DFT results

We ran hybrid DFT (HSE06) on monoclinic lithium metaarsenate in No. 15 and found that its calculated VBM–CBM gap is 5.4 eV.